First-principles data

a-SiO2 terminated by OH at an areal density of 4.1 nm⁻², band of the antisymmetric Si-O stretch of O bonded to two Si (one mode per cell) at the reacting site after the step O-H* + SiPh(OMe)3 → O-SiPh(OMe)2* + MeOH, slab model with a cell area of 1.5 nm² by r²SCAN+rVV10 (remark: such values missed their lab check in r2SCAN+rVV10; one small patch, and a learned potential made the glass; the product may have lower forms) → harmonic frequency 1027 1/cm, ω_harm (D in place of H) 1031 1/cm
Si0.5Ge0.5(100), with OH on each dimer's Si and H on its Ge, on alternate sides of the row, band of the Si-O stretch of OH bonded to Si (mixed with the motion of the slab's own bonds; bend of OH bonded to Si; the higher in wavenumber of 2 such; one mode per cell), slab model with a cell area of 1.2 nm² by PBEsol (remark: one random arrangement of the alloy) → harmonic frequency 856 1/cm
c-In2O3, C on the O site, charge +2, C1 symmetry, local vibrational mode: the 2nd highest of 3, mainly a stretch of O-C by PBEsol at r²SCAN's lattice (remark: its lab check passed, but had no case like this) → harmonic vibrational frequency 1276 1/cm
cubic BAs (F-43m), interstitial H next to interstitial H, charge 0, C3v symmetry, local vibrational mode: the highest of 6, mainly a stretch of B-H by PBEsol at r²SCAN's lattice (remark: the cell may be too small) → harmonic vibrational frequency (64-site supercell, single k-point) 2453 1/cm
2H-WSe2, complex formed by a vacancy on the Se sublattice and an interstitial H atom, 2H polytype, at the measured lattice, charge +1, C3v symmetry, local vibrational mode: the 2nd highest of 2, 2-fold degenerate by RPBE → harmonic vibrational frequency 801 1/cm
otherwise H-covered 3C-SiC(001)-2×1, band of the bend of SiH bonded to two C and Si (the higher in wavenumber of 2 such; one mode per cell) at the reacting site before the step C2H2(g) → C2H2* (at the two atoms of one dimer (bare Si and bare Si)), 1.5 nm² cell by r²SCAN+rVV10 (remark: less sure, as it couples to atoms that were held) → harmonic frequency 735 1/cm, ω_harm (D in place of H) 554 1/cm
monoclinic ZrO2 (P21/c, #14), interstitial O, charge 0, at a 3-fold site of O, C1 symmetry, local vibrational mode: the only one, mainly a stretch of O-O by PBEsol at r²SCAN's lattice (remark: its lab check passed, but had no case like this) → harmonic vibrational frequency 925 1/cm
Si, complex formed by B at a substitutional site and Zn at a substitutional site, charge -1, C3v symmetry, local vibrational mode: the only one, 2-fold degenerate by RPBE at r²SCAN's lattice → harmonic vibrational frequency (64-site supercell, single k-point) 673 1/cm
a-Al2O3 terminated by OH at an areal density of 7.2 nm⁻², band of the symmetric Si-C stretch of CH3 bonded to Si (mixed with the motion of the slab's own bonds; rock of CH3 bonded to Si; one mode per cell) at the reacting site after the step O-H* + SiMe3(NMe2) → O-SiMe3* + HNMe2, slab model with a cell area of 1.1 nm² by PBEsol (remark: such values missed their lab check in r2SCAN+rVV10; one small patch, and a learned potential made the glass; the product may have lower forms) → harmonic frequency 637 1/cm
β-Si3N4(0001) functionalized with NH2 at 6.0/nm² and NH at 6.0/nm², band of the bend of NH bonded to two Si (mixed with the umbrella of CH3 bonded to Si; one mode per cell) at the reacting site after the step N-H* + SiMe3(NMe2) → N-SiMe2(NMe2)* + CH4, slab model with a cell area of 1.5 nm² by rev-vdW-DF2 (remark: such values missed their lab check in r2SCAN+rVV10; the product may have lower forms) → harmonic frequency 1225 1/cm
hydroxylated monoclinic HfO2(-111), with 2.3 terminal OH and 2.3 bridging OH per nm², band of the O-H stretch of hydrogen-bonded OH bonded to two Hf (the 3rd highest in wavenumber of 3 such; one mode per cell) at the reacting site after the step (O)2HfCl2* + H2O → (O)2HfCl(OH)* + HCl (earlier: HfCl4 binds at O-H and loses Cl as HCl, then the grafted group loses Cl as HCl to another O-H), 1.3 nm² cell by r²SCAN+rVV10 (remark: such values missed their lab check in r2SCAN+rVV10; the product may have lower forms) → harmonic frequency 3115 1/cm, ω_harm (D in place of H) 2272 1/cm
GaN, complex formed by Li on the Ga site and an interstitial H atom, charge -1, C3v symmetry, local vibrational mode: the 3rd highest of 6, mostly of atoms other than the defect's H and Li, in a phonon gap by HSE06 at r²SCAN's lattice (remark: its lab check passed, but had no case like this) → harmonic vibrational frequency 507 1/cm
gaseous CuHF⁺, singlet, rearranged, cation of: fluorohydridocopper by ωB97X-D3(BJ) → harmonic frequency ω_1 (of 3 modes, lowest first) 269 1/cm, harmonic frequency ω_2 (of 3 modes, lowest first) 402 1/cm, harmonic frequency ω_3 (of 3 modes, lowest first) 3952 1/cm
clean Ru(0001) surface, band of the in-plane vibration of H bonded to three Ru (the higher in wavenumber of 2 such; one mode per cell) at the reacting site after the step N2H4 → NHNH2* + H* (N2H4 dissociates at a bond to H), slab model with a cell area of 1.0 nm² by rev-vdW-DF2 (remark: such values missed their lab check in r2SCAN+rVV10; the product may have lower forms) → harmonic frequency 784 1/cm
MgO (Fm-3m), vacancy of Mg next to interstitial H, charge -1, C4v symmetry, local vibrational mode: the highest of 2, mainly a stretch of O-H by r2SCAN → harmonic vibrational frequency 3470 1/cm, harmonic LVM frequency ω after D-for-H substitution at the defect 2525 1/cm, harmonic LVM frequency with one ¹⁶O located 0.98 Å from the defect H replaced by ¹⁸O 3459 1/cm
clean Cu(111) surface, band of the bend of CH bonded to two C (mixed with the skeletal bend at C bonded to two C and N; the 8th highest in wavenumber of 8 such; one mode per cell) at the reacting site after the step aniline → NHPh* + H* (aniline dissociates at a bond to H), slab model with a cell area of 0.9 nm² by r²SCAN+rVV10 (remark: such values missed their lab check in r2SCAN+rVV10; the product may have lower forms) → harmonic frequency 743 1/cm